Computed values

yttrium indium nitride (YInN$_{2}$) (P4/nmm), (100)-oriented surface, 5.2 Å thick film by PBE => surface energy σ 1.90 J/m²
BC$_{2}$P (P222$_{1}$), (110)-oriented surface, 8.6 Å thick film by HSE06@PBE => theoretical direct band gap 0.856 eV
CdGe$_{2}$Li$_{2}$Si (R3m) by PBE => near-Fermi-level density of states (DOS, window half-width ≈ 0.2 eV) 0.239 states/eV per atom
SeTeZr (P3m1), nanosheet, thickness of 2 layers by PBE+D3(BJ) => average nearest-neighbor distance ⟨d$_{NN}$⟩ 2.753 Å, thickness d from the bottommost to the topmost atom 9.786 Å, mean interlayer spacing ⟨d⟩ 6.364 Å